First-principles data

Crystal; Symmetry; Case; Method; Remark; Result
V2AlC; R-3m; -; DFT-HSE06; -; wavenumber of the lowest-lying optical phonon at the Brillouin zone centre (negative if imaginary) 179.7 1/cm
rock-salt InSe; Fm-3m; +3% uniaxial strain along [001]; DFT (LDA); -; wavenumber of the lowest-lying optical phonon at the Brillouin zone centre (negative if imaginary) 58.58 1/cm
LaCu4In; F-43m, #216; (001) plane strained biaxially by +1%; DFT-r2SCAN; -; wavenumber of the lowest-lying optical phonon at the Brillouin zone centre (negative if imaginary) 98.22 1/cm
MnNiPdS6; P312, #149; -; r2SCAN+rVV10; not the ground state; wavenumber of the lowest-lying optical phonon at the Brillouin zone centre (negative if imaginary) 128.5 1/cm
NaRuF6; R-3, #148; -; SevenNet-l3i5 (machine-learned potential); doubtful: it relaxed to a cell whose proportions differ from the given one's by over 8%; wavenumber of the lowest-lying optical phonon at the Brillouin zone centre (negative if imaginary) 41.10 1/cm
CaPbF6; R-3, #148; -; DFT-r2SCAN; -; wavenumber of the lowest-lying optical phonon at the Brillouin zone centre (negative if imaginary) 91.05 1/cm
L12 Au3Cu; -; +1.2% [110]/[001] shear strain; DFT-HSE06; -; wavenumber of the lowest-lying optical phonon at the Brillouin zone centre (negative if imaginary) 83.47 1/cm
Lu3ZrO; Pm-3m, #221; -; DFT (LDA); -; wavenumber of the lowest-lying optical phonon at the Brillouin zone centre (negative if imaginary) 105.5 1/cm
KLaIn2Br6; R3, #146; in the unit cell of KYIn2Br6; DFT-r2SCAN; -; "wavenumber of the lowest-lying optical phonon at the Brillouin zone centre (negative if imaginary) 31.55 1/cm; one-third of the trace of the high-frequency dielectric tensor 3.608; long-wavelength refractive index n∞ averaged over polarisation directions 1.899; extraordinary minus ordinary refractive index -0.044"
Pb3Sn2S2Se3; R3m, #160; -; SevenNet-0 (machine-learned potential); -; wavenumber of the lowest-lying optical phonon at the Brillouin zone centre (negative if imaginary) -38.52 1/cm
Cu4Sn; I4/m; +1.6% biaxial strain in the (001) plane; PET-MAD-S 1.6 (machine-learned potential); -; wavenumber of the lowest-lying optical phonon at the Brillouin zone centre (negative if imaginary) 95.06 1/cm
Hf2CO; I41/amd, #141; -; SevenNet-l3i5 (machine-learned potential); -; wavenumber of the lowest-lying optical phonon at the Brillouin zone centre (negative if imaginary) 102.3 1/cm
RbNaCdSnS4; I-4, #82; -; DFT-HSE06; -; wavenumber of the lowest-lying optical phonon at the Brillouin zone centre (negative if imaginary) 60.39 1/cm
Cu2GaBTe4; I-4, #82; uniaxial strain ∥ [100]: -0.5%; DFT-r2SCAN; -; wavenumber of the lowest-lying optical phonon at the Brillouin zone centre (negative if imaginary) 63.13 1/cm
NbTiMn4; F-43m, #216; in the unit cell of HfTiMn4; DFT-r2SCAN; doubtful; wavenumber of the lowest-lying optical phonon at the Brillouin zone centre (negative if imaginary) 166.8 1/cm
InBrI2; Cm, #8; -; HSE06+D3; -; wavenumber of the lowest-lying optical phonon at the Brillouin zone centre (negative if imaginary) 24.81 1/cm
In7AlSb8; F-43m; -; DFT-r2SCAN; -; "wavenumber of the lowest-lying optical phonon at the Brillouin zone centre (negative if imaginary) 34.18 1/cm; Tr(κL)/3 at 300 K 11.57 W/(m K); directionally averaged lattice thermal conductivity at 300 K without isotope scattering 11.64 W/(m K)"
B19 MoRh; -; uniaxial strain ∥ [010]: -1.2%; DFT-r2SCAN; -; wavenumber of the lowest-lying optical phonon at the Brillouin zone centre (negative if imaginary) 50.61 1/cm
In5Ga2Sb3As4; R3m; -; BEEF-vdW; -; wavenumber of the lowest-lying optical phonon at the Brillouin zone centre (negative if imaginary) 23.15 1/cm
CuAgIn4; P4/mmm, #123; -; DFT-HSE06; -; wavenumber of the lowest-lying optical phonon at the Brillouin zone centre (negative if imaginary) 65.61 1/cm
CaMgLa2; Fm-3m, #225; -; DFT-PBEsol; -; "wavenumber of the lowest-lying optical phonon at the Brillouin zone centre (negative if imaginary) 99.36 1/cm; e-ph coupling constant 0.402; 300 K electron mean free path 4.057 nm"
KLi2PS4; I-42m, #121; in the unit cell of KLi2AsS4; DFT-r2SCAN; -; "wavenumber of the lowest-lying optical phonon at the Brillouin zone centre (negative if imaginary) 88.09 1/cm; one-third of the trace of the high-frequency dielectric tensor 3.731; long-wavelength refractive index n∞ averaged over polarisation directions 1.932; extraordinary minus ordinary refractive index 0.004"
β-Li3Sb; -; -; DFT-r2SCAN; -; wavenumber of the lowest-lying optical phonon at the Brillouin zone centre (negative if imaginary) 164.7 1/cm
ZrVNbN3; P3m1; -; DFT-HSE06; -; wavenumber of the lowest-lying optical phonon at the Brillouin zone centre (negative if imaginary) 119.2 1/cm
Cs2SrCdBi2; P-4m2, #115; in the unit cell of Cs2SrMgBi2; SevenNet-l3i5 (machine-learned potential); -; wavenumber of the lowest-lying optical phonon at the Brillouin zone centre (negative if imaginary) 29.20 1/cm
mohite (Cu2SnS3); -; uniaxial strain ∥ [001]: -0.5%; DFT-PBEsol; -; wavenumber of the lowest-lying optical phonon at the Brillouin zone centre (negative if imaginary) 54.53 1/cm
FeCoAl2; Fm-3m, #225; 10 GPa; BEEF-vdW; -; wavenumber of the lowest-lying optical phonon at the Brillouin zone centre (negative if imaginary) 265.5 1/cm
ZrSn2S4Se2; P3m1, #156; uniaxial strain ∥ [11-20]: -1.5%; rVV10; -; wavenumber of the lowest-lying optical phonon at the Brillouin zone centre (negative if imaginary) 21.03 1/cm
AgNiZn2; P4/mmm, #123; -; DFT-r2SCAN; -; "wavenumber of the lowest-lying optical phonon at the Brillouin zone centre (negative if imaginary) 109.0 1/cm; phonon-limited in-plane resistivity ρab at 300 K 8.649 μΩ cm; 300 K lattice-scattering resistivity along c 7.140 μΩ cm; e-ph coupling constant 0.336; 300 K electron mean free path 11.30 nm"
CoSi2; I4/mcm; -; GFN1-xTB (tight binding); -; wavenumber of the lowest-lying optical phonon at the Brillouin zone centre (negative if imaginary) 82.46 1/cm
Sr2Ru2NiIrAs4; C222; -2.4% biaxial strain in the (010) plane; DFT-r2SCAN; -; wavenumber of the lowest-lying optical phonon at the Brillouin zone centre (negative if imaginary) 30.53 1/cm
Ta4GaAlC2; P-6m2, #187; -; PET-OMat-S (machine-learned potential); -; wavenumber of the lowest-lying optical phonon at the Brillouin zone centre (negative if imaginary) 58.39 1/cm